Simulation summary

Q: What does TASK give for Cd2S4Si (I-42m)?
A: The computed min. direct gap minus Eg (TASK mGGA) is 0.43 eV.